First-principles data

DFT (r2SCAN) predicts that InGa3O6 [Cm] has a density of 5.97 g/cm³, an energy above competing phases of 96 meV/atom and a cohesive energy of 4.73 eV/atom.

DD-r2SCANH with spin-orbit coupling gives Rb2SeCl4 [P4/mmm] an excess of the least direct gap over the band gap by DD-r2SCANH of 0.02 eV.